PBEsol gives In₃O₆Sc [R3, rhombohedral] a mean atomic volume of 12.5 Å³ per atom.

PET-OMat-S (machine-learned potential) predicts that Ge2Sn3SiN8 [Cm] has a mean atomic volume of 11.6 Å³ per atom.